Calculated properties

H-terminated Si(111) (one H per surface Si atom), etch step (*Si)SiF3 + HCl(g) → *SiH + SiClF3(g) (HCl breaking the last Si-Si back bond), simulation cell of 1.15 nm² / transition-state theory on HSE06-D3(BJ)//r2SCAN+rVV10 (remark: r2SCAN+rVV10 missed its lab check on barriers) / log₁₀[r(1 Torr, 25 °C)/s⁻¹] for reaction from the gas phase (r per free site) -23.6 / log₁₀[r(1 Torr, 250 °C)/s⁻¹] for reaction from the gas phase (r per free site) -12.4 / log₁₀[r(1 Torr, 600 °C)/s⁻¹] for reaction from the gas phase (r per free site) -6.4 / log base 10 of the per-second reaction rate constant of the adsorbed species at 25 °C -17.6 / log base 10 of the per-second reaction rate constant of the adsorbed species at 250 °C -5.3
(101) surface of α-cristobalite SiO2 with a single-silanol density of 4.9 nm⁻², etch step (*O)3SiF + PF3(g) → (*O)2SiF2 + *OPF2 (PF3 breaking the Si-O back bond), simulation cell of 1.63 nm² / transition-state theory on r2SCAN+rVV10 (remark: this method missed its lab check on barriers) / log₁₀[r(1 Torr, 25 °C)/s⁻¹] for reaction from the gas phase (r per free site) -29.0 / log₁₀[r(1 Torr, 250 °C)/s⁻¹] for reaction from the gas phase (r per free site) -16.1 / log₁₀[r(1 Torr, 600 °C)/s⁻¹] for reaction from the gas phase (r per free site) -9.0 / log base 10 of the per-second reaction rate constant of the adsorbed species at 25 °C -22.8 / log base 10 of the per-second reaction rate constant of the adsorbed species at 250 °C -8.1 / log base 10 of the per-second reaction rate constant of the adsorbed species at 600 °C -0.3
H-terminated Ge(110) (one H per surface Ge atom), etch step (*Ge)(*GeH)GeF2 + HF(g) → (*Ge)GeF3 + *GeH2 (HF breaking the Ge-Ge chain bond; once the site has reacted with 1 HF), simulation cell of 1.36 nm² / transition-state theory on HSE06-D3(BJ)//r2SCAN+rVV10 with a ωB97M-V cluster correction (remark: r2SCAN+rVV10 missed its lab check on barriers) / log₁₀[r(1 Torr, 25 °C)/s⁻¹] for reaction from the gas phase (r per free site) -22.5 / log₁₀[r(1 Torr, 250 °C)/s⁻¹] for reaction from the gas phase (r per free site) -11.7 / log₁₀[r(1 Torr, 600 °C)/s⁻¹] for reaction from the gas phase (r per free site) -5.9 / log base 10 of the per-second reaction rate constant of the adsorbed species at 25 °C -16.9 / log base 10 of the per-second reaction rate constant of the adsorbed species at 250 °C -4.5
α-AlF3(01-12) decorated with a single added AlF3 unit, ligand transfer F* + SiCl(CH3)3 → Cl* + SiF(CH3)3, which hands Cl to the added Al atom (originally bonded to 5 F), surface area of 1.92 nm² per cell / transition-state theory on ωB97M-V//r2SCAN+rVV10 (remark: r2SCAN+rVV10 missed its lab check on barriers; the barrier may be largely the molecule's release from another site) / log10 of the rate of passing over the activation barrier in s⁻¹ per available site, gas reactant at 1 Torr, 250 °C -6.8 / log10 of the rate of passing over the activation barrier in s⁻¹ per available site, gas reactant at 1 Torr, 350 °C -5.5 / log10 of the kinetic constant in s⁻¹ for the adsorbed molecule passing over the barrier at 150 °C -8.8 / log10 of the kinetic constant in s⁻¹ for the adsorbed molecule passing over the barrier at 250 °C -4.7 / log10 of the kinetic constant in s⁻¹ for the adsorbed molecule passing over the barrier at 350 °C -1.8
H-terminated Si0.75Ge0.25(001)-(2×1) apart from the reaction site, pseudomorphically strained to Si (−1.0%), reaction Si2H6(g) → SiH3* + SiH3* (dissociative adsorption) at the two atoms of one dimer (bare Ge and bare Ge), A = 2.36 nm² per surface cell / transition-state theory on HSE06-D3(BJ)//r2SCAN+rVV10 (remark: r2SCAN+rVV10 missed its lab check on barriers; one random arrangement of the alloy) / log10 of the gas-surface reaction rate in s⁻¹ per free site at a reactant gas pressure of 1 Torr and 400 °C 3.2 / log10 of the gas-surface reaction rate in s⁻¹ per free site at a reactant gas pressure of 1 Torr and 600 °C 2.9 / log10 of the gas-surface reaction rate in s⁻¹ per free site at a reactant gas pressure of 1 Torr and 800 °C 2.7 / log10 of the gas-surface reaction rate in s⁻¹ per free site at a reactant gas pressure of 1 Torr and 1000 °C 2.6 / log10[k(400 °C)/s⁻¹], starting from the adsorbed state 9.5 / log10[k(600 °C)/s⁻¹], starting from the adsorbed state 10.0
H-terminated 4H-SiC(000-1) with bilayer steps, reaction SiH2Cl2(g) + H* → SiH2Cl* + HCl(g) (exchange with a surface group; the two bonds swap partners) at a surface Si atom at a step's edge, A = 2.62 nm² per surface cell / transition-state theory on ωB97M-V//r2SCAN+rVV10 (remark: not checked against measurements; a higher saddle may lie on the way) / log10 of the gas-surface reaction rate in s⁻¹ per free site at a reactant gas pressure of 1 Torr and 1100 °C -6.3 / log10 of the gas-surface reaction rate in s⁻¹ per free site at a reactant gas pressure of 1 Torr and 1350 °C -4.8 / log10 of the gas-surface reaction rate in s⁻¹ per free site at a reactant gas pressure of 1 Torr and 1600 °C -3.7 / log10[k(1100 °C)/s⁻¹], starting from the adsorbed state 2.4 / log10[k(1350 °C)/s⁻¹], starting from the adsorbed state 4.0
fluorinated β-Ga2O3(010), θ(F) = 11.6 nm⁻², ligand transfer F* + SiCl4 → Cl* + SiFCl3, which hands Cl to a top Ga atom (originally bonded to 3 F and 2 O; already with 2 Cl in place of as many F), surface area of 1.37 nm² per cell / transition-state theory on RPBE//r2SCAN+rVV10 (remark: r2SCAN+rVV10 missed its lab check on barriers; the surface is metastable, as it has a lower form) / log10 of the rate of passing over the activation barrier in s⁻¹ per available site, gas reactant at 1 Torr, 150 °C -33.7 / log10 of the rate of passing over the activation barrier in s⁻¹ per available site, gas reactant at 1 Torr, 250 °C -27.1 / log10 of the rate of passing over the activation barrier in s⁻¹ per available site, gas reactant at 1 Torr, 350 °C -22.5
Si0.5Ge0.5(001)-2×1 with H surface coverage, in-plane lattice constant fixed to that of Si (ε = −2.0%), reaction SiH4(g) + H* → SiH3* + H2(g) (exchange with a surface group; the molecule's Si atom gives one of its own H atoms to the leaving group, and takes the surface's) at a surface Si atom, A = 2.36 nm² per surface cell / transition-state theory on ωB97M-V//r2SCAN+rVV10 (remark: not checked against measurements; one random arrangement of the alloy) / log10 of the gas-surface reaction rate in s⁻¹ per free site at a reactant gas pressure of 1 Torr and 400 °C -11.7 / log10 of the gas-surface reaction rate in s⁻¹ per free site at a reactant gas pressure of 1 Torr and 600 °C -7.7 / log10 of the gas-surface reaction rate in s⁻¹ per free site at a reactant gas pressure of 1 Torr and 800 °C -5.1 / log10 of the gas-surface reaction rate in s⁻¹ per free site at a reactant gas pressure of 1 Torr and 1000 °C -3.3 / log10[k(400 °C)/s⁻¹], starting from the adsorbed state -4.8 / log10[k(600 °C)/s⁻¹], starting from the adsorbed state -0.5
SrO termination of the clean tetragonal SrTiO3(001) surface, etch step CH3Cl(g) → CH3 (on 1 O and 1 Sr) + Cl (on 2 Sr) (CH3Cl breaking its C-Cl bond), surface area of 1.21 nm² per cell / transition-state theory on RPBE//r2SCAN+rVV10 (remark: not checked against measurements) / log10 of the rate of passing over the activation barrier in s⁻¹ per available site, gas reactant at 1 Torr, 25 °C -18.1 / log10 of the rate of passing over the activation barrier in s⁻¹ per available site, gas reactant at 1 Torr, 250 °C -9.5 / log10 of the rate of passing over the activation barrier in s⁻¹ per available site, gas reactant at 1 Torr, 600 °C -4.6
amorphous Si3N4 with 4.3 NH2 and 4.3 NH per nm², etch step (*N)3SiF + H2O(g) → (*N)2SiF(OH) + *NH (H2O breaking the Si-N back bond), 1.16 nm² cell, Si site starting with one 1.59 Å bond to F and 1.73, 1.76 and 1.78 Å bonds to N / transition-state theory on RPBE//r2SCAN+rVV10 (remark: r2SCAN+rVV10 missed its lab check on barriers; its edge-sharing tetrahedra may be unusually reactive; one patch of a glass that a learned potential made; one site of one small amorphous model; the surface is metastable, as it has a lower form) / log10 of the rate of passing over the activation barrier in s⁻¹ per available site, gas reactant at 1 Torr, 25 °C -14.1 / log10 of the rate of passing over the activation barrier in s⁻¹ per available site, gas reactant at 1 Torr, 250 °C -7.4 / log10 of the rate of passing over the activation barrier in s⁻¹ per available site, gas reactant at 1 Torr, 600 °C -3.9 / log10 of the kinetic constant in s⁻¹ for the adsorbed molecule passing over the barrier at 25 °C -6.3
GaAs(100)-(2×2), ending in As dimers with one H each, etch step *AsH + HF(g) → F (on 2 Ga) + *AsH-H (HF splitting its H-F bond), surface area of 1.28 nm² per cell / transition-state theory on r2SCAN+rVV10 (remark: not checked against measurements) / log10 of the rate of passing over the activation barrier in s⁻¹ per available site, gas reactant at 1 Torr, 25 °C -5.4 / log10 of the rate of passing over the activation barrier in s⁻¹ per available site, gas reactant at 1 Torr, 250 °C -1.9 / log10 of the rate of passing over the activation barrier in s⁻¹ per available site, gas reactant at 1 Torr, 600 °C 0.1 / log10 of the kinetic constant in s⁻¹ for the adsorbed molecule passing over the barrier at 25 °C -1.4 / log10 of the kinetic constant in s⁻¹ for the adsorbed molecule passing over the barrier at 250 °C 4.1 / log10 of the kinetic constant in s⁻¹ for the adsorbed molecule passing over the barrier at 600 °C 7.0
clean rutile TiO2(110) surface, etch step CH3Cl(g) → CH3 (on 1 O) + Cl (on 1 Ti) (CH3Cl breaking its C-Cl bond), surface area of 1.15 nm² per cell / transition-state theory on HSE06-D3(BJ)//r2SCAN+rVV10 (remark: not checked against measurements; sensitive to the slab's thickness) / log10 of the rate of passing over the activation barrier in s⁻¹ per available site, gas reactant at 1 Torr, 250 °C -9.9 / log10 of the rate of passing over the activation barrier in s⁻¹ per available site, gas reactant at 1 Torr, 600 °C -5.1 / log10 of the kinetic constant in s⁻¹ for the adsorbed molecule passing over the barrier at 25 °C -19.6 / log10 of the kinetic constant in s⁻¹ for the adsorbed molecule passing over the barrier at 250 °C -6.1 / log10 of the kinetic constant in s⁻¹ for the adsorbed molecule passing over the barrier at 600 °C 1.1